First-principles data

We ran HSE06 on monoclinic La6Bi3PTe2 in C2/m and found that its formation energy is -1.6 eV/atom.

When trigonal CuGeIn2O5 in P3m1 is calculated with r2SCAN+rVV10, the density of states within about 0.2 eV of the Fermi level is 0.381 states/eV per atom.

We ran MS0 on hexagonal Sc3Co2Al4 in P-6 (without spin polarization) and found that its volume is 16 Å³/atom.

We ran PET-OMat-S (machine-learned potential) on tetragonal NbRu5Ge4 in P4/mmm and found that its elastic constant C44 is 46.56 GPa, its Poisson's ratio (Hill average) is 0.351, its longitudinal speed of sound in a polycrystal is 5.416 km/s, its transverse speed of sound in a polycrystal is 2.595 km/s and its elastic Debye temperature is 357.2 K.

When rhombohedral PtZnPb2O6 in R3 (ordering with R3 symmetry, 47% of pairs unlike) is calculated with PBEsol, the density is 9.254 g/cm³, the mean distance to the nearest neighbour is 2.043 Å, the lattice constant a is 5.492 Å and the lattice constant c is 31.78 Å.

When orthorhombic KNp2Te6 in Immm (+1% (001) biaxial strain) is calculated with MACE-MPA-0 (machine-learned potential), the energy relative to the unstrained cell is 1.320 meV/atom and the mean in-plane stress, positive in tension is 0.611 GPa.

We ran PBEsol on orthorhombic Hf2NbIn in Cmcm and found that its lowest optical phonon at the zone centre (negative if imaginary) is 63.01 cm⁻¹.

When monoclinic Mo2ReSnS8 in Pm is calculated with r2SCAN+D3(BJ), the formation energy is -0.6 eV/atom.

When tetragonal Ba3SrNi2Sb2O12 in P-4m2 is calculated with r2SCAN, the volume is 13 Å³/atom.

When tetragonal La2Pd4GeSb3 in P-4m2 is calculated with SevenNet-0 (machine-learned potential), the lowest optical phonon at the zone centre (negative if imaginary) is 13.53 cm⁻¹.

When tetragonal AgAlOSe in P4/nmm is calculated with HSE06, the calculated band gap is 0.0 eV.

When BePb4S3Se2 in I4/mmm is calculated with HSE06, the calculated smallest direct gap is 1.676 eV.

We ran SevenNet-l3i5 (machine-learned potential) on TaNi5 in P-62m and found that its lowest optical phonon at the zone centre (negative if imaginary) is 124.8 cm⁻¹.

We ran HSE06 on orthorhombic BaSrHfS4 in Cmmm (+1% (001) biaxial strain) and found that its calculated smallest direct gap is 1.567 eV, its energy relative to the unstrained cell is 1.750 meV/atom and its mean in-plane stress, positive in tension is 1.034 GPa.

We ran MS1 on tetragonal Ti2Ni4SnGa in P4/mmm and found that its formation energy is -0.4 eV/atom.

We ran ωB97X on tetragonal oxygen (O) in P4_2/mnm (under 1.5 GPa) and found that its net magnetic moment is 1.0 μB/atom.